Calculated properties

Sc3Zr2N5 (C2/m) (spin-orbit: if heavy) was studied in phonons alone in r2SCAN, at 300 K, where its phonon-limited resistivity at 300 K in r2SCAN, with any correction for spin-orbit coupling equals 12.39 μΩ cm and its mean free path of electrons at 300 K in r2SCAN, with any correction for spin-orbit coupling equals 11.5 nm.